When an O atom (bonded to 4 Zn; 3.46 Å from the defect) at interstitial H (charge -1; as a hydroxyl; nearest metals Zn at 2.2 Å, Zn at 2.3 Å, Zn at 2.3 Å, Zn at 2.4 Å and Zn at 2.5 Å) in amorphous GaZnO_x (Ga/Zn = 1/5) is calculated with DFT (r2SCAN) (remark: such values missed their lab check; a learned potential made the glass; it may ionize in a larger cell; metals trap two of the electrons, and in HSE06 such forms are almost never as stable as charge +1), the NQCC C_Q for ¹⁷O is 4.04 MHz and the ηQ is 0.70.

We ran rev-vdW-DF2 on the reaction Rh(C2H4)2(Cp)* + O* → Rh(C2H4)2* + cyclo[CH(O)CHCHCHCH]* on Rh(111) precovered with 10.2 O per nm² (A = 1.57 nm²) (remark: this method missed its lab check on clean surfaces' barriers; only an estimate, as no saddle converged; it binds differently on the clean surface; the clean surface's cell may differ in width; the clean surface's value is doubtful) and found that its ETS(covered) − ETS(clean), both relative to the gas phase is 2.13 eV.

When a Ga atom (bonded to 5 O; 3.39 Å from the defect) at an O vacancy with one H 2.1 Å away (charge -1; as H on metal; the missing O was bonded to 3 Ga; the metals nearest to the vacant site are Ga at 1.5 Å, Ga at 1.6 Å, Ga at 2.1 Å, Ga at 3.2 Å and Zn at 3.3 Å) in amorphous Ga-Zn oxide (Ga:Zn = 5:1) is calculated with LAK on r²SCAN geometries (remark: such values missed their lab check; a learned potential made the glass; metals trap two of the electrons), the quadrupole interaction constant C_Q of the ⁷¹Ga nucleus is 26.5 MHz.

We ran ωB97M-V//ωB97X-D3(BJ) on the gas-phase dissociative electron attachment e⁻ + Ti(MeCp)H3 → TiH3⁻ + MeCp (remark: not checked against measurements; unsure, as CCSD(T) disagrees) and found that its thermodynamic threshold energy at 0 K is 2.58 eV.

We ran DD-r²SCAN on the zinc–zinc complex (ZnAl–ZnAl) in wurtzite aluminium nitride (P63mc, No. 186) (most favourable atomic arrangement for each defect charge) (remark: not checked against measurements) and found that its (−/0) charge transition level above the VBM is 1.22 eV, its pressure coefficient of the (0/-1) transition level relative to the valence band maximum is -5 meV/GPa and its pressure coefficient of EC − ε(0/-1) is 49 meV/GPa.

We ran r²SCAN on HSE06 geometries on the titanium–vacancy complex (TiZr–VO) in monoclinic zirconium(IV) oxide (P21/c, No. 14) (charge +1, spin 1/2, on the O site with 3 Zr at a mean 2.09 Å, about C1 symmetry, nucleus: O with 1 Ti at 2.02 Å and 3 Zr at 2.15 to 2.27 Å, 2.02 Å from the atom with the most spin) and found that its CQ(¹⁷O) is -0.84 MHz and its site spin magnetisation (Voronoi-cell integration) is 0.017 electrons.

We ran r²SCAN+rVV10 on tetragonal (P42/nmc) HfO2 with Al on 9.38% of the cation sites and P on 9.38% of the cation sites (stress-free, one quasi-random Hf26Al3P3O64 cell) (remark: the tetragonal cell is distorted, and is tetragonal only on average) and found that its V per cation is 32.50 Å^3.

We ran r²SCAN+rVV10 on the band of the Hf-O stretch of OH bonded to Hf (the higher in wavenumber of 2 such; one mode per cell) at the reacting site after the step O-H* + O-Hf(OH)3* → (O)2Hf(OH)2* + H2O (earlier: HfCl4 binds at O-H and loses Cl as HCl, then H2O replaces the grafted group's Cl with OH, releasing HCl (three times)) on amorphous SiO2 with 4.1 OH per nm² (1.5 nm² cell) (remark: such values missed their lab check in r2SCAN+rVV10; one small patch, and a learned potential made the glass; the product may have lower forms) and found that its harmonic frequency is 720 cm-1 and its harmonic wavenumber after deuteration (H → D) is 696 cm-1.

When the splitting of SiH3CH3* into CH3* and SiH3* on the silicon-terminated (111) face of NiSi2 already carrying 15.6 adsorbed nickel atoms per square nanometer (A = 1.15 nm²) is calculated with RPBE//rev-vdW-DF2 (remark: it binds differently on the clean surface), the ETS(covered) − ETS(clean), both relative to the gas phase is -1.92 eV.

When the initial complex formed between Nb(CH3)3Cl2 and CH3OH in the gas phase before protolytic cleavage to Nb(CH3O)(CH3)3Cl and HCl (singlet spin state) is calculated with PW6B95-D3(BJ)//ωB97X-D3(BJ) (remark: not checked against measurements), the ΔH(298 K) relative to separated reactants is -23.9 kJ/mol.

We ran DD-PBE0 on r²SCAN geometries on interstitial Co in low-density vitreous SiO2 (EF = (E_VBM + E_CBM)/2) (remark: not checked against measurements; the glass is a bond-switching model; a higher charge may be more stable) and found that its energetically favoured charge state is 1 e.

We ran r²SCAN on r²SCAN+rVV10 geometries on a Cl atom (in Cl3W; bonded to W, and to 2 W of the surface) of the adsorbed product of the step WCl4* → WCl3* + Cl* (earlier: WCl5 dissociates at its bond to Cl) on bare (110)-oriented tungsten surface (0.88 nm⁻² coverage) (remark: the product may have lower forms) and found that its Cl Bader charge (ground state) is -0.63 e, its final-state Bader charge of Cl, including the core-hole charge is -0.11 e and its gain in QTAIM electron population of the adsorbate due to the core hole (exaggerates the charge transfer) is 0.65.